DFT results

formula, symmetry, case, functional, remark, result
InGaSe₂, No. 187, "substitutional Cd on the Ga site (Cd_{Ga}), 1-in-8 replacement", r2SCAN+rVV10, "doubtful: the moment doesn't fit the electron count, so bands are partly filled on this k-mesh", total magnetization of the cell 0.527 μB; largest atomic spin magnetic moment 0.036 μB
Au2O3, Fdd2, "(010) surface, 12.8 Å film", PBE, -, theoretical band gap 0.23 eV
MnFeTe₂(101̄0) slab, No. 164, 7.0 Å slab, PBEsol, -, mean NN distance 2.537 Å; distance between the top and bottom atomic planes of the slab 5.896 Å; shortest interatomic distance 2.457 Å
TiTaC₂, No. 166, "substitutional Zr on the Ti site (Zr_{Ti}), 1-in-7 replacement", PBEsol, -, D(E) averaged from about 0.4 eV below to about 0.4 eV above EF 0.291 states/eV per atom